| compound | symmetry | case | functional | result |
|---|---|---|---|---|
| anatase TiO2 | I41/amd | +3% biaxial strain in the (001) plane, other dimensions held | PBEsol | mean NN distance 1.980 Å; shortest bond length from O to its first coordination sphere 1.980 Å; longest O–neighbour distance in the first coordination sphere 1.984 Å |
| Sn2CSiO8 | Cmmm | - | PBEsol | atomic volume 11.0 Å3/atom |